Relaxed structures from a DFT study of SiMe3(NMe2) adsorbed on bare Si(111), with adatoms and rest atoms (2×2)

They can include metastable forms and reference structures, such as a clean host or a free molecule. Learned potentials proposed many of the starting structures, and made any amorphous part.

A slab (C5H27NSi76), relaxed in r2SCAN+rVV10 with the first 36 atoms held:
109
Lattice="13.3149 0 0 -6.6574 11.531 0 0 0 31" pbc="T T F"
H 2.221 0.004 5
H 8.894 0.004 5.002
H 5.543 1.939 5.002
H 12.199 1.91 5.002
H 2.236 3.848 5.002
H 8.879 3.847 5
H -1.115 5.782 5.002
H 5.541 5.754 5.002
H -4.421 7.691 5.002
H 2.221 7.691 5
H -1.116 9.598 5.002
H 5.543 9.626 5.002
Si 2.219 0 6.497
Si 8.877 0 6.497
Si -1.11 1.922 6.497
Si 5.548 1.922 6.497
Si 2.219 3.844 6.497
Si 8.877 3.844 6.497
Si -1.11 5.766 6.497
Si 5.548 5.766 6.497
Si -4.438 7.687 6.497
Si 2.219 7.687 6.497
Si -1.11 9.609 6.497
Si 5.548 9.609 6.497
Si 0 0 7.282
Si 6.657 0 7.282
Si 3.329 1.922 7.282
Si 9.986 1.922 7.282
Si 0 3.844 7.282
Si 6.657 3.844 7.282
Si -3.329 5.766 7.282
Si 3.329 5.766 7.282
Si 0 7.687 7.282
Si 6.657 7.687 7.282
Si -3.329 9.609 7.282
Si 3.329 9.609 7.282
Si 3.297 1.859 9.63
Si 9.955 1.988 9.631
Si 6.73 3.85 9.631
Si 9.954 5.711 9.613
Si 3.289 5.827 9.631
Si 0.065 7.689 9.613
Si 3.288 9.55 9.631
Si -3.361 9.668 9.613
Si -6.586 11.528 9.63
Si 6.659 0.001 9.67
Si -0.001 3.848 9.669
Si 6.658 7.688 9.67
Si -2.22 7.69 10.045
Si 11.095 0.001 10.069
Si 4.438 3.845 10.069
Si 1.102 1.937 10.513
Si 7.761 1.912 10.519
Si -2.205 3.852 10.521
Si 1.097 5.758 10.521
Si 7.766 5.783 10.522
Si 4.452 7.689 10.519
Si 1.096 9.62 10.522
Si 7.766 9.593 10.518
Si -2.202 11.525 10.519
Si 11.098 0.005 12.343
Si 4.442 3.849 12.343
Si -2.218 7.691 12.27
Si 1.177 1.811 12.918
Si 7.837 2.044 12.927
Si 10.961 3.869 12.926
Si 7.851 5.66 12.928
Si 1.159 5.896 12.926
Si 4.3 7.691 12.927
Si 1.163 9.485 12.929
Si -5.465 9.715 12.922
Si -2.349 11.514 12.923
Si 2.321 3.856 13.45
Si 12.148 1.843 13.45
Si 5.491 2.009 13.454
Si 5.504 5.677 13.453
Si -1.195 5.917 13.476
Si -4.27 7.686 13.473
Si -1.191 9.464 13.476
Si 5.504 9.704 13.454
Si 2.323 11.525 13.453
Si 2.219 0.005 14.005
Si 8.879 3.848 14.027
Si 2.217 7.689 14.028
Si 11.098 0.004 14.736
Si 4.437 3.846 14.736
Si -2.225 7.693 14.786
H -4.896 9.35 16.113
H -2.153 10.726 16.185
H -2.212 5.417 16.521
H -0.199 6.672 16.534
N -2.128 7.523 16.738
H 9.535 6.18 16.787
H -0.199 8.42 16.774
C -2.731 6.2 17.078
C -0.674 7.489 17.079
H 8.059 7.944 17.138
C -4.776 8.924 17.111
C -2.12 10.486 17.25
Si -2.998 8.901 17.635
H -1.082 10.496 17.586
H -5.319 9.574 17.804
H -2.644 11.294 17.769
H -2.633 6.011 18.148
H -0.546 7.334 18.152
C -2.865 8.507 19.454
H -3.42 7.611 19.738
H -1.836 8.402 19.802
H -3.304 9.344 20.005

A slab (C5H27NSi76), relaxed in r2SCAN+rVV10 with the first 36 atoms held:
109
Lattice="13.3149 0 0 -6.6574 11.531 0 0 0 31" pbc="T T F"
H 2.221 0.004 5
H 8.894 0.004 5.002
H 5.543 1.939 5.002
H 12.199 1.91 5.002
H 2.236 3.848 5.002
H 8.879 3.847 5
H -1.115 5.782 5.002
H 5.541 5.754 5.002
H -4.421 7.691 5.002
H 2.221 7.691 5
H -1.116 9.598 5.002
H 5.543 9.626 5.002
Si 2.219 0 6.497
Si 8.877 0 6.497
Si -1.11 1.922 6.497
Si 5.548 1.922 6.497
Si 2.219 3.844 6.497
Si 8.877 3.844 6.497
Si -1.11 5.766 6.497
Si 5.548 5.766 6.497
Si -4.438 7.687 6.497
Si 2.219 7.687 6.497
Si -1.11 9.609 6.497
Si 5.548 9.609 6.497
Si 0 0 7.282
Si 6.657 0 7.282
Si 3.329 1.922 7.282
Si 9.986 1.922 7.282
Si 0 3.844 7.282
Si 6.657 3.844 7.282
Si -3.329 5.766 7.282
Si 3.329 5.766 7.282
Si 0 7.687 7.282
Si 6.657 7.687 7.282
Si -3.329 9.609 7.282
Si 3.329 9.609 7.282
Si 3.297 1.859 9.63
Si 9.954 1.988 9.631
Si 6.729 3.85 9.631
Si 9.953 5.712 9.614
Si 3.288 5.827 9.631
Si 0.064 7.689 9.613
Si 3.288 9.55 9.63
Si -3.362 9.667 9.613
Si -6.586 11.528 9.63
Si 6.659 0.001 9.67
Si -0.001 3.848 9.669
Si 6.657 7.688 9.67
Si -2.22 7.69 10.045
Si 11.095 0.001 10.069
Si 4.438 3.845 10.069
Si 1.101 1.937 10.513
Si 7.76 1.912 10.518
Si -2.205 3.853 10.521
Si 1.096 5.758 10.522
Si 7.765 5.783 10.522
Si 4.451 7.689 10.519
Si 1.096 9.62 10.521
Si 7.764 9.593 10.518
Si -2.203 11.525 10.518
Si 11.098 0.005 12.343
Si 4.441 3.849 12.343
Si -2.217 7.691 12.271
Si 1.176 1.811 12.918
Si 7.835 2.043 12.927
Si 10.959 3.869 12.926
Si 7.851 5.66 12.929
Si 1.156 5.895 12.928
Si 4.298 7.691 12.928
Si 1.163 9.486 12.928
Si -5.466 9.715 12.922
Si -2.352 11.514 12.921
Si 12.146 1.843 13.45
Si 5.489 2.008 13.454
Si 2.321 3.856 13.45
Si 5.504 5.677 13.454
Si -1.198 5.917 13.478
Si -4.269 7.688 13.474
Si -1.19 9.466 13.474
Si 5.503 9.703 13.454
Si 2.322 11.526 13.453
Si 2.216 0.004 14.004
Si 8.876 3.847 14.026
Si 2.214 7.689 14.028
Si 11.097 0.004 14.736
Si 4.435 3.844 14.736
Si -2.224 7.698 14.787
H -2.352 10.84 16.1
H -4.917 9.121 16.191
H -2.437 5.43 16.529
H -0.315 6.502 16.545
H 9.382 6.342 16.735
N -2.162 7.521 16.741
H -0.158 8.234 16.838
C -2.898 6.262 17.064
C -0.725 7.344 17.106
H -0.94 10.43 17.096
C -2.028 10.518 17.091
C -4.718 9.014 17.259
H 8.063 8.139 17.634
Si -2.903 8.976 17.631
H -5.143 9.897 17.747
H -2.296 11.316 17.791
H -2.856 6.07 18.138
H -0.636 7.148 18.175
C -2.615 8.678 19.451
H -1.561 8.738 19.728
H -3.011 7.726 19.807
H -3.137 9.467 20

A slab (C5H27NSi76), relaxed in r2SCAN+rVV10 with the first 36 atoms held:
109
Lattice="13.3149 0 0 -6.6574 11.531 0 0 0 31" pbc="T T F"
H 2.221 0.004 5
H 8.894 0.004 5.002
H 5.543 1.939 5.002
H 12.199 1.91 5.002
H 2.236 3.848 5.002
H 8.879 3.847 5
H -1.115 5.782 5.002
H 5.541 5.754 5.002
H -4.421 7.691 5.002
H 2.221 7.691 5
H -1.116 9.598 5.002
H 5.543 9.626 5.002
Si 2.219 0 6.497
Si 8.877 0 6.497
Si -1.11 1.922 6.497
Si 5.548 1.922 6.497
Si 2.219 3.844 6.497
Si 8.877 3.844 6.497
Si -1.11 5.766 6.497
Si 5.548 5.766 6.497
Si -4.438 7.687 6.497
Si 2.219 7.687 6.497
Si -1.11 9.609 6.497
Si 5.548 9.609 6.497
Si 0 0 7.282
Si 6.657 0 7.282
Si 3.329 1.922 7.282
Si 9.986 1.922 7.282
Si 0 3.844 7.282
Si 6.657 3.844 7.282
Si -3.329 5.766 7.282
Si 3.329 5.766 7.282
Si 0 7.687 7.282
Si 6.657 7.687 7.282
Si -3.329 9.609 7.282
Si 3.329 9.609 7.282
Si 3.298 1.858 9.63
Si 9.955 1.988 9.631
Si 6.73 3.849 9.631
Si 9.954 5.711 9.614
Si 3.289 5.827 9.631
Si 0.065 7.689 9.613
Si 3.289 9.549 9.631
Si -3.361 9.667 9.613
Si -6.585 11.527 9.63
Si 6.659 0 9.67
Si 0 3.847 9.669
Si 6.658 7.687 9.67
Si -2.219 7.69 10.046
Si 11.096 0 10.069
Si 4.439 3.844 10.069
Si 1.102 1.936 10.513
Si 7.761 1.911 10.518
Si -2.204 3.852 10.521
Si 1.097 5.758 10.521
Si 7.766 5.783 10.522
Si 4.452 7.688 10.519
Si 1.096 9.619 10.522
Si 7.766 9.592 10.519
Si -2.202 11.524 10.519
Si 11.099 0.004 12.343
Si 4.442 3.848 12.343
Si -2.217 7.69 12.272
Si 1.178 1.809 12.919
Si 7.838 2.042 12.927
Si 10.961 3.868 12.926
Si 7.852 5.659 12.928
Si 1.159 5.895 12.927
Si 4.3 7.69 12.928
Si 1.164 9.484 12.929
Si -5.463 9.714 12.922
Si -2.349 11.513 12.923
Si 12.148 1.842 13.45
Si 5.492 2.007 13.454
Si 2.322 3.855 13.45
Si 5.505 5.676 13.453
Si -1.195 5.915 13.476
Si -4.268 7.685 13.475
Si -1.19 9.463 13.477
Si 5.505 9.702 13.454
Si 2.324 11.524 13.453
Si 2.22 0.004 14.007
Si 8.879 3.846 14.026
Si 2.217 7.688 14.029
Si 11.099 0.003 14.736
Si 4.438 3.844 14.736
Si -2.224 7.69 14.788
H -4.88 9.331 16.125
H -2.165 10.735 16.18
H -2.332 5.396 16.5
H -0.267 6.559 16.547
H 9.446 6.229 16.725
N -2.157 7.495 16.739
H -0.189 8.298 16.834
C -2.83 6.198 17.049
C -0.713 7.384 17.105
C -4.756 8.965 17.146
H 8.042 8.009 17.244
C -2.066 10.467 17.233
H -1.007 10.438 17.495
Si -2.972 8.903 17.642
H -5.261 9.68 17.803
H -2.525 11.276 17.809
H -2.774 5.996 18.12
H -0.614 7.194 18.175
C -2.811 8.521 19.462
H -3.33 7.609 19.759
H -1.775 8.455 19.798
H -3.273 9.345 20.012
